| Crystal | Space group | Case | Method | Result |
|---|---|---|---|---|
| Pt4Rh | I4/m | on the lattice of Co4Rh | r2SCAN | average nearest-neighbor distance ⟨dNN⟩ 2.534 Å; Pt-site bond length averaged over the 12 nearest neighbours 2.546 Å |
| V3MoCo3Al | P-6m2 | at the lattice parameters of Ti3MoCo3Al | r2SCAN | average nearest-neighbor distance ⟨dNN⟩ 2.525 Å; V-site bond length averaged over the 12 nearest neighbours 2.700 Å |